r²SCAN+D3(BJ) gives orthorhombic InSbSe3 (Cmc2_1, no. 36) (uniaxial [100] strain of -1.5%) a maximum first-shell bond length around selenium of 3.084 angstrom and a mean transverse strain ε_trans of 0.625 %.

DFT-r2SCAN predicts that orthorhombic Rb2Li2CaZnSe4 (C222, no. 21) has a maximum first-shell bond length around selenium of 2.776 angstrom.

DFT-r2SCAN gives orthorhombic Sc2Se2Te (Immm, no. 71) a maximum first-shell bond length around selenium of 2.701 angstrom.

r²SCAN+rVV10 gives monoclinic TlGaSSe (C2/m, no. 12) (uniaxial [100] strain of -3%) a maximum first-shell bond length around selenium of 2.923 angstrom and a mean transverse strain ε_trans of 2.545 %.